First-principles data

When Lu3Ga5O12 (space group Ia-3d) is calculated with DFT (r2SCAN), the shear modulus of elasticity is 92 GPa and the Young's modulus E is 237 GPa. When GaPr₄La (space group #164) is calculated with DFT (PBEsol), the shear modulus of elasticity is 17 GPa and the Young's modulus E is 43 GPa. When Ni₂Si (space group #189) is calculated with DFT (r2SCAN), the shear modulus of elasticity is 78 GPa and the Young's modulus E is 210 GPa. In experiments on Ni2Si (Pnma), the Young's modulus is 160.88 GPa. When ErCl₃ (space group #70) is calculated with r²SCAN+rVV10, the shear modulus of elasticity is 4 GPa and the Young's modulus E is 12 GPa. We ran DFT (r2SCAN) on GaInPt (space group #216) and found that its shear modulus of elasticity is 24 GPa and its Young's modulus E is 68 GPa. When W₃S₄ (space group #148) is calculated with DFT (r2SCAN), the shear modulus of elasticity is 30 GPa and the Young's modulus E is 79 GPa. When Zn₂MgO₃ (space group #44) is calculated with DFT (r2SCAN), the shear modulus of elasticity is 44 GPa and the Young's modulus E is 120 GPa. When TaZr₃O₃NS₄ (space group #4) is calculated with DFT (r2SCAN), the shear modulus of elasticity is 61 GPa and the Young's modulus E is 162 GPa. When W₃Si₂O₁₃ (space group #157) is calculated with r²SCAN+U, the shear modulus of elasticity is 61 GPa and the Young's modulus E is 144 GPa. When Ga₂Fe₆CuGe₂Te₆ (space group #164) is calculated with DFT (r2SCAN), the shear modulus of elasticity is 16 GPa and the Young's modulus E is 42 GPa. We ran r²SCAN+rVV10 on Tl2SnSb3O12 (space group P312) and found that its shear modulus of elasticity is 50 GPa and its Young's modulus E is 133 GPa. We ran DFT (r2SCAN) on Al₃Cu₂Dy (space group #191) and found that its shear modulus of elasticity is 79 GPa and its Young's modulus E is 191 GPa. When Ga₄BeS₇ (space group #44) is calculated with DFT (r2SCAN), the shear modulus of elasticity is 31 GPa and the Young's modulus E is 76 GPa. When Be₃LiB₄N (space group #187) is calculated with DFT (r2SCAN), the shear modulus of elasticity is 121 GPa and the Young's modulus E is 285 GPa. We ran r²SCAN+rVV10 on cubic In₂ZnS₄ and found that its shear modulus of elasticity is 33 GPa and its Young's modulus E is 87 GPa. When Rb₂GeCl₆ (space group #225) is calculated with r²SCAN+rVV10, the shear modulus of elasticity is 10 GPa and the Young's modulus E is 26 GPa. We ran r²SCAN+U on V₅Ca₂O₁₄ (space group #1) and found that its shear modulus of elasticity is 26 GPa and its Young's modulus E is 67 GPa. We ran r²SCAN+U on Ca2NbMoO6 (space group P21/c) and found that its shear modulus of elasticity is 87 GPa and its Young's modulus E is 224 GPa. We ran DFT (r2SCAN) on CuB₆Se₂ (space group #15) and found that its shear modulus of elasticity is 53 GPa and its Young's modulus E is 132 GPa. When Mo₃Rb₂O₁₀ (space group #15) is calculated with DFT (r2SCAN), the shear modulus of elasticity is 10 GPa and the Young's modulus E is 25 GPa. We ran DFT (r2SCAN) on Be₃ZnTe₄ (space group #31) and found that its shear modulus of elasticity is 37 GPa and its Young's modulus E is 91 GPa. When NaTeO₃ (space group #146) is calculated with DFT (r2SCAN), the shear modulus of elasticity is 49 GPa and the Young's modulus E is 124 GPa. When SnMgBi₂SeS₄ (space group #156) is calculated with DFT (r2SCAN), the shear modulus of elasticity is 16 GPa and the Young's modulus E is 42 GPa. We ran DFT (PBEsol) on PdP₃ (space group #204) and found that its shear modulus of elasticity is 60 GPa and its Young's modulus E is 156 GPa. When BiCs₂Sb (space group #14) is calculated with DFT (r2SCAN), the shear modulus of elasticity is 4 GPa and the Young's modulus E is 11 GPa. We ran DFT (r2SCAN) on Ti₃GeN (space group #63) and found that its shear modulus of elasticity is 107 GPa and its Young's modulus E is 267 GPa. When Ti₆CsGe₆Te₆ (space group #69) is calculated with DFT (r2SCAN), the shear modulus of elasticity is 21 GPa and the Young's modulus E is 52 GPa. When V₄ZnO₁₁ (space group #12) is calculated with DFT (r2SCAN), the shear modulus of elasticity is 48 GPa and the Young's modulus E is 119 GPa. When SnInCo₃S₂ (space group #166) is calculated with DFT (r2SCAN), the shear modulus of elasticity is 72 GPa and the Young's modulus E is 178 GPa. We ran DFT (r2SCAN) on Al₃Ga₃Os₅Ru₄Si₉ (space group #2) and found that its shear modulus of elasticity is 120 GPa and its Young's modulus E is 303 GPa. We ran r²SCAN+rVV10 on ordered Hg₀.₅Cd₀.₂₅Zn₀.₂₅S (space group #82) and found that its shear modulus of elasticity is 18 GPa and its Young's modulus E is 50 GPa. When Al₄Ni (space group #74) is calculated with DFT (r2SCAN), the shear modulus of elasticity is 53 GPa and the Young's modulus E is 136 GPa.